DFT results

crystal & symmetry & system & functional & remark & result \\
\hline
Ta/TiN(111) (Ti-terminated, clean), single adatom & - & - & rev-vdW-DF2 & - & adatom–Ti bond length (shortest) at the most stable site 2.61 angstrom; z$_{ad}$ − z$_{top}$(clean) at the lowest-energy site 1.99 angstrom; Bader charge q in the most favorable site -0.63 e; adatom local spin magnetic moment, magnitude, by Hirshfeld analysis at the energetically most favorable site 1.49 μB \\
corundum (alumina) & - & complex formed by N on the O site and C on the O site, charge +1, spin 1, about C1 symmetry, nucleus: O with 4 Al at 1.84 to 2.00 Å, 2.74 Å from the atom with the most spin & DFT-HSE06 & the ground state is unsure & principal component of A(¹⁷O) with the smallest absolute value -6.13 MHz; ¹⁷O A-tensor eigenvalue of intermediate magnitude -6.24 MHz; largest-magnitude principal value of the ¹⁷O hyperfine tensor -15.0 MHz; A$_{iso}$^core(¹⁷O) 2.10 MHz \\
As DB (neighbors: 2 Ga, 1 Al) near the Al$_2$O$_3$/GaAs(001) interface (As-terminated GaAs) & - & 1.0 Å into the GaAs from interface 2, the lower As-terminated (001) face of GaAs against Al2O3, total charge 0, reaction: among the atoms of As• + HF, a step that breaks As-H and Al-F and forms As-H and Al-F & HISS & one path at one site in one model; the dangling bond's spin starts on another atom; an end point may not be fully relaxed; not checked against measurements & reaction energy 1.17 eV \\
α-cristobalite SiO$_2$(101) with a surface Si–CH$_3$ density of 4.9 nm⁻² & - & surface C atom (bonded to 3 H, and to Xe of the adsorbate; 2.0 Å above the adsorbate-free surface's top heavy atom) beside reacted XeF2 (split into CH3FXe (with CH3 from the slab, with no bond to the surface) and F (on Si)), coverage 0.61 × 10¹⁴ cm⁻² & r2SCAN on r2SCAN+rVV10 geometries & other products may be lower & atoms-in-molecules (AIM) charge on C in the ground state -0.20 e; Bader charge on C in the core-hole state, including the charge of the hole -1.08 e \\
isolated system of one neutral chromium atom and one neutral rubidium atom & - & head-on approach along the lowest potential curve found, at the stated c.m. energy & scalar-relativistic PBE0 & not checked against measurements & classical turning point at 1000 eV 0.570 angstrom; classical turning point at 3000 eV 0.3929 angstrom \\
reaction Al(N(CH3)2)2(EtCp)* → Al(N(CH3)2)(EtCp)* + N(CH3)2* on Al-terminated RuAl(100) & - & - & rev-vdW-DF2 & this method puts whole depositions too far uphill & reaction energy at infinite separation of the adsorbed species 0.60 eV \\
4H-SiC & P63mc & interstitial B, 4H polytype, charge +1, C3v symmetry, local vibrational mode: the highest of 2, mostly of atoms other than the defect's B, 2-fold degenerate, in a phonon gap & DFT-r2SCAN & its lab check passed, but had no case like this & harmonic frequency ω 697 cm-1 \\
CoSi$_2$ (cobalt disilicide) & Fm$\bar{3}$m & Sb interstitial & DFT-PBEsol & not checked against measurements; may not be converged with the cell's size & relative formation energy of Sb (most stable site = 0) under extreme Co-rich conditions, at which a native defect forms at no energy cost 4.83 eV; relative formation energy of Sb (most stable site = 0) under extreme Si-rich conditions, at which a native defect forms at no energy cost 4.40 eV; formation energy above that of the most favorable Sb site, for chemical potentials at the middle of their allowed range 4.61 eV \\
a single Co adatom on Mo(110) with Co in a quarter of its top layer & - & - & transition-state theory on r2SCAN+rVV10 with PBEsol's prefactor & not checked against measurements; the added element's arrangement is assumed & per-path rate constant for hopping in the lowest-barrier direction at 25 °C 13 s⁻¹; per-path rate constant for hopping in the lowest-barrier direction at 100 °C 2600 s⁻¹; per-path rate constant for hopping in the lowest-barrier direction at 250 °C 1.1e+06 s⁻¹; per-path rate constant for hopping in the lowest-barrier direction at 400 °C 3e+07 s⁻¹ \\
chlorine incorporated in place of oxygen in an amorphous In-Zn-O network (In-to-Zn ratio of 5 to 1) & - & O site with O–In bonds of 2.04, 2.07 and 2.11 Å before defect formation, ε$_F$ at the CBM, μ = ½E(Cl$_2$) and ½E(O$_2$) & DFT-HSE06 & a learned potential made the glass; not checked against measurements; one site in one model & E^f (q = +1) 1.02 eV; E^f (q = -1) 4.54 eV \\
La atom inserted into amorphous Al$_2$SiO$_5$ & - & charge state q = +3, arithmetic mean over cells & DD-PBE0 on r2SCAN geometries & not checked against measurements; a learned potential made the glass; a lower path may be missing & overall barrier to travel 10 Å from the most stable position 4.27 eV \\
dissociation of adsorbed NH$_2$NH into adsorbed NHNH and H on Ir(111) & - & - & RPBE//rev-vdW-DF2 & not checked against measurements & reaction energy at infinite separation of the adsorbed species 0.18 eV \\